| compound | space group | system | method | result |
|---|---|---|---|---|
| orthorhombic Y$_6$Zn$_5$Al | Cmmm, orthorhombic | - | DFT (PBEsol) | elastic Debye temperature θ$_D$ 304.9 K |
| rhombohedral Cd$_4$HgSTe$_4$(11-20) surface | R3m, rhombohedral | 9.0 Å thick film | r2SCAN meta-GGA | conduction band minimum below the vacuum level 3.99 eV |